First-principles data

RPBE//r2SCAN+rVV10 run on bare Cu(111), inhibitor layer of butanoic acid (bound by nPrCOOH → C4H7O2* + ½ H2), 1.48 nm² cell (remark: r2SCAN+rVV10 missed its lab check on layers' densities and losses) finished: θ_sat, until sites run out or further molecules gain over 0.6 eV less than the first = 4.7 molecules per nm²
RPBE//r2SCAN+rVV10 run on bare TiN(100) surface, inhibitor layer of hexamethyldisilazane (bound by SiMe3(NHSiMe3) → Si2C6H18N* + ½ H2), 1.78 nm² surface unit cell (remark: r2SCAN+rVV10 missed its lab check on layers' densities and losses; its electronic state is in doubt) finished: θ_sat, until sites run out or further molecules gain over 0.5 eV less than the first = 1.7 molecules per nm²
HSE06-D3(BJ)//r2SCAN+rVV10 run on a-Al2O3 slab with 7.2 surface OH per nm², inhibitor layer of CF3C2H4SH (bound by CF3C2H4SH + OH* → C3H4SF3* + H2O), 1.11 nm² surface unit cell (remark: r2SCAN+rVV10 missed its lab check on layers' densities and losses; one patch of a glass that a learned potential made; the full layer is unfavourable at 200 °C and 100 Pa; the slab has a lower form) finished: θ_sat, until sites run out or further molecules gain over 0.5 eV less than the first = 3.6 molecules per nm²
RPBE//r2SCAN+rVV10 run on bare Mo(110) surface, inhibitor layer of butanal (bound by butanal → C4H7O* + ½ H2), 1.54 nm² surface unit cell (remark: r2SCAN+rVV10 missed its lab check on layers' densities and losses) finished: θ_sat, until sites run out or further molecules gain over 1.9 eV less than the first = 5.2 molecules per nm²
ωB97M-V//r2SCAN+rVV10 run on a-SiO2 slab with 4.1 surface OH per nm², inhibitor layer of pinacolborane (bound by HBpin + H* → BC6H12O2* + H2), 1.45 nm² surface unit cell (remark: r2SCAN+rVV10 missed its lab check on layers' densities and losses; one patch of a glass that a learned potential made; sensitive to the site; the slab has a lower form; this layer may not form) finished: θ_sat, until sites run out or further molecules gain over 1.0 eV less than the first = 2.8 molecules per nm²
rev-vdW-DF2//r2SCAN+rVV10 run on bare Ru(0001), inhibitor layer of (dimethylamino)trimethylsilane (bound by SiMe3(NMe2) → SiC5H14N* + ½ H2), 1.57 nm² cell (remark: r2SCAN+rVV10 missed its lab check on layers' densities and losses) finished: θ_sat, until sites run out or further molecules gain over 1.1 eV less than the first = 1.9 molecules per nm²
HSE06-D3(BJ)//r2SCAN+rVV10 run on non-crystalline Si3N4 with 4.3 surface NH2 and 4.3 surface NH per square nanometer, inhibitor layer of isopropanol (bound by iPrOH → C3H7O* + H*, opening a bond of the surface), 1.16 nm² surface unit cell (remark: r2SCAN+rVV10 missed its lab check on layers' densities and losses; one more molecule would fit; one patch of a glass that a learned potential made; sensitive to the site; the slab has a lower form; this layer may not form) finished: θ_sat, until sites run out or further molecules gain over 0.8 eV less than the first = 1.7 molecules per nm²
rev-vdW-DF2//r2SCAN+rVV10 run on bare W(110) surface, inhibitor layer of 2,2,6,6-tetramethyl-3,5-heptanedione (enol) (bound by Hthd → C11H19O2* + ½ H2), 1.48 nm² surface unit cell (remark: r2SCAN+rVV10 missed its lab check on layers' densities and losses; this form may be reached only by further steps) finished: θ_sat, until sites run out or further molecules gain over 2.0 eV less than the first = 1.3 molecules per nm²
ωB97M-V//r2SCAN+rVV10 run on a-TiO2 slab with 4.1 surface OH per nm², inhibitor layer of bis(dimethylamino)dimethylsilane (bound by SiMe2(NMe2)2 + H* → SiC4H12N* + C2H7N), 1.46 nm² surface unit cell (remark: r2SCAN+rVV10 missed its lab check on layers' densities and losses; one patch of a glass that a learned potential made) finished: θ_sat, until sites run out or further molecules gain over 0.6 eV less than the first = 2.0 molecules per nm²
HSE06-D3(BJ)//r2SCAN+rVV10 run on amorphous MoO3 slab with a surface OH density of 4.1 per nm², modeling the native oxide on molybdenum, inhibitor layer of butylphosphonic acid (bound by BuPO3H2 + OH* → PC4H10O3* + H2O), 1.46 nm² surface unit cell (remark: r2SCAN+rVV10 missed its lab check on layers' densities and losses; one patch of a glass that a learned potential made; sensitive to the site; some protons have moved) finished: θ_sat, until sites run out or further molecules gain over 0.5 eV less than the first = 2.0 molecules per nm²
r2SCAN+rVV10 run on a-HfO2 slab with 6.7 surface OH per nm², inhibitor layer of hexafluoroacetylacetone (enol) (bound by Hhfac + OH* → C5HO2F6* + H2O), 1.19 nm² surface unit cell (remark: this method missed its lab check on layers' densities and losses; one patch of a glass that a learned potential made) finished: θ_sat, until sites run out or further molecules gain over 0.6 eV less than the first = 2.5 molecules per nm²
optB88-vdW//r2SCAN+rVV10 run on hexagonal La2O3(0001) surface with a hydroxyl density of 10.0 OH/nm², inhibitor layer of (dimethylamino)trimethylsilane (bound by SiMe3(NMe2) + H* → SiC3H9* + C2H7N), 1.20 nm² surface unit cell (remark: r2SCAN+rVV10 missed its lab check on layers' densities and losses; the slab has a lower form; this layer may not form) finished: θ_sat, until sites run out or further molecules gain over 0.5 eV less than the first = 2.5 molecules per nm²